Computed values

Q: What does WC give for hexagonal AlP (P-6m2)?
A: The average DOS within approximately ±0.2 eV of the Fermi level is 0.307 states/eV per atom and the average v_F is 11.41 10⁵ m/s.

Q: What does GGA-PBE give for orthorhombic K2NaAlAs2 (Ibam)?
A: The elastic-constant Debye temperature T_D is 248.6 K.

Task: estimate the GGA-PBEsol result for NbTi3O8 (Immm) (-1% biaxial strain in the (001) plane) (remark: doubtful: the average over energy may be far from the value at the Fermi level itself, and can even change the other way).
Answer: average DOS within approximately ±0.4 eV of the Fermi level 0.346 states/eV per atom

Q: What does LDA give for YAlO3 (R-3)?
A: The elastic-constant Debye temperature T_D is 576.4 K.

Q: What does optB88-vdW give for rhombohedral ordered Sn0.75Si0.25O2 (R-3) (+1% biaxial strain in the (0001) plane, other dimensions held)?
A: The orientationally averaged effective hole mass (harmonic average) is 2.275 mₑ, the energy relative to the unstrained structure is 3.381 meV per atom and the direction-averaged in-plane stress σ_ip (positive for tension) is 4.860 GPa.

Q: What does GGA-PBEsol give for trigonal ordered In0.5Ga0.5P (P3m1)?
A: The E_form is -0.3 eV per atom.

Q: What does LDA give for trigonal NbWS3Se (P3m1)?
A: The average DOS within approximately ±0.2 eV of the Fermi level is 0.446 states/eV per atom.

Q: What does GGA-PBE give for orthorhombic Ba2TiSnO6 (Pmm2) (+1.5% uniaxial strain along [001])?
A: The distance from oxygen to the furthest atom in its first coordination sphere is 2.131 Å and the average Poisson strain is -0.322 %.

Task: estimate the HSE06@PBE result for tetragonal K2SnCl6 (P4/mnc).
Answer: calculated band-gap energy 4.1 eV

Task: estimate the SevenNet-l3i5 (machine-learned potential) result for VCrRu2N4 (P3m1) (remark: doubtful: it relaxed to a cell whose proportions differ from the given one's by over 8%).
Answer: volume per atom 10 Å^3/atom

Q: What does r²SCAN give for trigonal ordered Cd0.5Zn0.5Se (P3m1)?
A: The volume per atom is 26 Å^3/atom.

Q: What does PBE+D4 give for Al3PAs2 (Imm2)?
A: The calculated lowest direct bandgap is 1.635 eV.